Computed values

Within ωB97M(2)//PBE0-D3(BJ), the gas-phase reaction P(NMe2)3 + H2O → P(NMe2)2(OH) + HNMe2 (remark: not checked against measurements; the barrier from the reactants' complex may be much higher) is found to have an activation enthalpy at 298 K (one step, from separated reactants) of 121.3 kJ/mol.
the gas-phase conversion of ScBr3 to Sc(SiH3)Br2 via silylation by Si2H6 with release of SiH3Br was studied in r2SCAN-D4//ωB97X-D3(BJ) (remark: not checked against measurements; the saddle lies below the separated products), where its activation enthalpy at 298 K (from separated reactants, singlet path) equals 88.0 kJ/mol.
Within ωB97M-V//PBE0-D3(BJ), the gas-phase reaction Ta(NtBu)(NEtMe)3 → Ta(NtBu)H(NEtMe)2 + MeN=CHMe (remark: not checked against measurements) is found to have an activation enthalpy at 298 K (one step) of 180.7 kJ/mol, a Gibbs energy of activation at 298 K and 1 bar (one step) of 184 kJ/mol, a Gibbs energy of activation at 500 K and 1 bar (one step) of 185 kJ/mol and a Gibbs energy of activation at 700 K and 1 bar (one step) of 185 kJ/mol.
the gas-phase reaction Al(CH3CH(CH2)CH3)2(Me-amd) → Al(CH3NC(CH2)NCH3)(CH3CH(CH2)CH3) + CH3CH(CH3)CH3 (Me-amd: N,N'-dimethylacetamidinate) was studied in ωB97M-V//PBE0-D3(BJ) (remark: this method missed its lab check on main-group barriers), where its activation enthalpy at 298 K (one step) equals 247.6 kJ/mol.
Within PBE0-D3(BJ), the gas-phase reaction Sc(Me-amd)3 → Sc(CH3NC(CH3)NCH2)(Me-amd) + HMe-amd (HMe-amd: N,N'-dimethylacetamidine, Me-amd: N,N'-dimethylacetamidinate) (remark: the same calculation in ωB97M-V missed its lab check on main-group barriers; the saddle lies below the separated products; a bond opens before this saddle, over an unknown barrier) is found to have an activation enthalpy at 298 K (one step) of 188.7 kJ/mol and an activation entropy at 298 K and 1 bar (one step) of -42 J/(mol K).
Within ωB97M(2)//PBE0-D3(BJ), the gas-phase reaction Rh(hfac)(CO)2 + H2 → RhH(CO)2 + Hhfac (hfac: hexafluoroacetylacetonato) (remark: not checked against measurements; the saddle lies below the separated products; oxidative addition wasn't searched) is found to have an activation enthalpy at 298 K (one step, from separated reactants) of 113.6 kJ/mol.
the gas-phase reaction WEt6 + H2O → WEt5(OH) + C2H6 was studied in PBE0-D3(BJ) (remark: not checked against measurements; the barrier from the reactants' complex may be much higher), where its activation enthalpy at 298 K (one step, from separated reactants) equals 51.5 kJ/mol and its activation entropy at 298 K and 1 bar (one step, from separated reactants) equals -156 J/(mol K).
Within PBE0-D3(BJ)//ωB97X-D3(BJ), the gas-phase reaction MoH2Cp2 + Si(OH)(NH2)3 → MoH2(OSi(NH2)3)Cp + CpH (second reactant: a molecular model of a silanol on nitride; surface modeled: silicon nitride) (remark: not checked against measurements) is found to have an activation enthalpy at 298 K (from separated reactants, singlet path) of 147.8 kJ/mol.
the gas-phase reaction Al(iPr-amd)(C2H5)2 → Al(CH3CH(CH3)NC(CH2)NCH(CH3)CH3)(C2H5) + C2H6 (iPr-amd: N,N'-diisopropylacetamidinate) was studied in CCSD(T)//PBE0-D3(BJ) (remark: the same calculation in ωB97M-V missed its lab check on main-group barriers), where its activation enthalpy at 298 K (one step) equals 254.6 kJ/mol.
the gas-phase protolysis Ir(EtCp)(chd) + HCl → Ir(chd)Cl + EtCpH (EtCpH: 1-ethylcyclopentadiene, chd: 1,3-cyclohexadiene) was studied in r2SCAN-D4//ωB97X-D3(BJ) (remark: the same calculation in ωB97M-V missed its lab check on activation energies), where its activation enthalpy at 298 K (from separated reactants, singlet path) equals 89.3 kJ/mol.
the gas-phase reaction Ga(OtBu)3 → Ga(OH)(OtBu)2 + Me2C=CH2 was studied in ωB97M-V//PBE0-D3(BJ) (remark: not checked against measurements), where its activation enthalpy at 298 K (one step) equals 244.6 kJ/mol, its Gibbs energy of activation at 298 K and 1 bar (one step) equals 237 kJ/mol, its Gibbs energy of activation at 500 K and 1 bar (one step) equals 232 kJ/mol and its Gibbs energy of activation at 700 K and 1 bar (one step) equals 227 kJ/mol.
Within CCSD(T)//PBE0-D3(BJ), the gas-phase reaction Te(tBu)2 + H2O → Te(tBu)(OH) + isobutane (remark: not checked against measurements; the barrier from the reactants' complex may be much higher) is found to have an activation enthalpy at 298 K (one step, from separated reactants) of 243.1 kJ/mol.
the gas-phase reaction InH2Et → InH + C2H6 was studied in r2SCAN-D4//PBE0-D3(BJ) (remark: not checked against measurements), where its activation enthalpy at 298 K (one step) equals 207.9 kJ/mol.
the gas-phase protolysis Rh(Me-amd)(CO)2 + HCl → RhCl(CO)2 + HMe-amd (HMe-amd: N,N'-dimethylacetamidine, Me-amd: N,N'-dimethylacetamidinate) was studied in ωB97M-V//ωB97X-D3(BJ) (remark: this method missed its lab check on activation energies; the saddle lies below the separated products), where its activation enthalpy at 298 K (from separated reactants, singlet path) equals -22.8 kJ/mol.
the gas-phase reaction Sc(NEtMe)3 → ScH(NEtMe)2 + MeN=CHMe was studied in ωB97M(2)//PBE0-D3(BJ) (remark: not checked against measurements; the saddle lies below the separated products), where its activation enthalpy at 298 K (one step) equals 91.0 kJ/mol.
Within PBE0-D3(BJ), the gas-phase reaction TiCp(OiPr)3 → TiCp(OH)(OiPr)2 + propene (remark: not checked against measurements) is found to have an activation enthalpy at 298 K (one step) of 240.4 kJ/mol and an activation entropy at 298 K and 1 bar (one step) of -1 J/(mol K).